tetragonal AlAgO2 (space group P4/mmm) by vdW-DF-cx -> energy of formation -1.47 eV/atom
triclinic InAlSiGeO7 (space group P1) by DFT (LDA) (remark: doubtful: it includes the strain energy of another functional's geometry) -> energy of formation -2.60 eV/atom
Sn3SSeTe (space group I4mm) by DFT-PBEsol -> energy of formation -0.36 eV/atom
orthorhombic ordered Na0.5Li0.5NbO3 (space group Cmmm) by DFT-r2SCAN (remark: doubtful: it includes the strain energy of another functional's geometry) -> energy of formation -2.76 eV/atom